α-cristobalite SiO2(101) with 4.9 single silanols per nm², band of the rock of CH3 bonded to N (mixed with the antisymmetric N-C stretch of CH3 bonded to N; bend of OH bonded to Si; the 2nd highest in wavenumber of 3 such; 10 modes per cell) at the reacting site after the step O-SiMe3* + Sn(NMe2)4 → O-Sn(NMe2)3* + SiMe3(NMe2) (earlier: SiMe3(NMe2) binds at O-H and loses NMe2 as HNMe2), 1.6 nm² cell
functional: rev-vdW-DF2
remark: such values missed their lab check in r2SCAN+rVV10; the product may have lower forms
intensity-weighted band center in the harmonic approximation: 1085 cm⁻¹

diffusion of the Cu vacancy along the coincidence interface of Al-terminated θ-CuAl2(001) with Ti(0001), 3:15 surface unit cells, twist angle 15°, in-plane strain in Ti of 0.1% and -3.6%
functional: RPBE
remark: the same calculation in r2SCAN missed its lab check; an idealized interface; metastable, as the host can rebuild around the defect; not relaxed in its magnetic state; the interface was relaxed in a higher electronic state
migration energy along [010]: 1.40 eV
migration energy along [-100]: 1.40 eV
migration barrier along the easiest direction, referenced to bulk: 0.74 eV
migration barrier in the easiest direction minus the bulk's, plus the segregation energy: 0.43 eV

w-AlN, Hg<sub>Al</sub>, charge 0, spin 1/2, about C3v symmetry, nucleus: Hg with 4 N at 2.16 to 2.27 Å, part of the defect, 2.27 Å from the atom with the most spin
functional: r²SCAN on HSE06 geometries
Voronoi spin population of the atom: 0.102 electrons

zinc-blende SiGe (space group F-43m), Y on Si's site, an ordered alloy, charge 0, spin 1/2, about Cs symmetry, nucleus: Si with 4 Ge at 2.38 to 2.41 Å, 5.28 Å from the atom with the most spin, mean of 2 alike
functional: HSE
remark: sensitive to the k-mesh
Voronoi spin population of the atom: 0.005 electrons
N<sub>s</sub>↑ − N<sub>s</sub>↓ in the atom's PAW sphere: 0.001 electrons
p contribution to the site's PAW-sphere spin magnetisation: 0.001 electrons
atomic d spin population ρ<sub>d</sub> (PAW sphere): 0.001 electrons

Ni(CH2CHCH2)2 adsorbed on Ni/Si-terminated NiSi(111) precovered with 7.8 Ni per nm², 1.16 nm² cell
functional: rev-vdW-DF2
remark: this method missed its lab check on clean surfaces; an adsorbed state may be short-lived
adsorption energy E<sub>ads</sub> (negative = bound): -3.93 eV

a-In-Ga-O (cation ratio In:Ga = 1:5), O atom (of a hydroxyl; neighbours Ga at 2.02 Å (which has 5 O), In at 2.11 Å (5 O); H at 0.979 Å; 0.98 Å from the defect) at interstitial H (charge -1; as a hydroxyl; nearest metals Ga at 2.4 Å, Ga at 2.5 Å, In at 2.6 Å, Ga at 3.0 Å and Ga at 3.1 Å)
functional: r²SCAN ΔSCF
remark: a learned potential made the glass; metals trap two of the electrons, and in HSE06 such forms are almost never as stable as charge +1; without the cell's charged background, about 0.2 eV higher per unit of positive charge
O 1s core-level binding energy shift relative to the O average in the defect-free film: 0.48 eV

otherwise clean AlAs(110), reaction AsH2* → AsH* + H* (decomposition of an adsorbed fragment; the group's H moves to a surface As atom that is three or more bonds from its site) at two bonded surface atoms (Al-AsH2 and As-H), 1.36 nm² cell
functional: rev-vdW-DF2//r²SCAN+rVV10
remark: not checked against measurements
net energy change on reaction, ΔE: 0.87 eV

aqueous-phase oxidation of SiF-Si at its Si-Si bond (corner site, H-passivated Si10 cluster, (111) model) by H<sub>2</sub>O<sub>2</sub> with NH<sub>3</sub>, stepwise oxidation mechanism, with 3 additional explicit waters, etchant as a preformed complex at 1 M
functional: ωB97M-V/C-PCM//B3LYP-D4
remark: this method missed its lab check
Gibbs free energy of the reactant complex relative to the separated reactants at 25 °C: 40.4 kJ/mol
free energy of TS1 (Si–O formation with H transfer) relative to the isolated reactants at 25 °C: 49.7 kJ/mol
Gibbs free energy of the intermediate (adduct) relative to the separated reactants at 25 °C: 32.2 kJ/mol
ΔG‡ of TS2 for Si–O formation with Si–Si cleavage, O–O cleavage and H transfer at 25 °C, measured from the separated reactants: 42.6 kJ/mol
ΔG(separated reactants → product complex) at 25 °C: -487.2 kJ/mol

monoclinic HfO<sub>2</sub>, Sr<sub>Hf</sub>–Li<sub>i</sub> complex, charge 0, spin 1/2, about C1 symmetry, nucleus: Hf with 7 O at 1.96 to 2.26 Å, 2.26 Å from the atom with the most spin
functional: DD-PBE0 on HSE06 geometries
remark: this charge is never the stable one; the isotropic part lacks core polarization
¹⁷⁷Hf isotropic hyperfine parameter a<sub>iso</sub>: -18.8 MHz
axial part (A∥ − A<sub>iso</sub>)/2 of the ¹⁷⁷Hf hyperfine tensor: -0.85 MHz

interstitial Ir in amorphous Hf<sub>2</sub>Si<sub>2</sub>O<sub>5</sub>N<sub>2</sub>, charge state +3, averaged over the lowest-energy site in each cell
functional: r²SCAN
remark: a learned potential made the glass
Ir Bader charge: 1.33 e
net spin moment: 0.0 μB

SiGe (F-43m) with 6.25% of the Si atoms replaced by O (1.5×10²¹ cm⁻³), ordered alloy, periodic array of neutral dopants, at the undoped r2SCAN lattice, site symmetry mm2, no spin-orbit coupling
functional: r²SCAN
remark: not checked against measurements; the host is distorted throughout the cell; another form is close in energy, and other methods may prefer it; its carriers are neither clearly free nor bound
energy of the L valley above the CBM (undoped): 0.421 eV

Ru<sub>2</sub>Si (space group Pnma, orthorhombic), free-standing [100] nanowire (d = 0.61 nm), 12 atoms per unit cell, composition Ru<sub>8</sub>Si<sub>4</sub>
functional: r²SCAN
remark: magnetic here, unlike the bulk, perhaps spuriously
average bond length change upon relaxation from the ideal cut: -2.6 %
maximum transverse internuclear separation d<sub>max</sub> in the wire: 5.8 Å